{"compound": "monoclinic ordered Si₂.₅Ge₀.₅Sb₄", "space_group": "#6", "method": "DFT-PBEsol", "mean distance d_avg of the 3 nearest atoms from the Sb site [Å]": 2.649}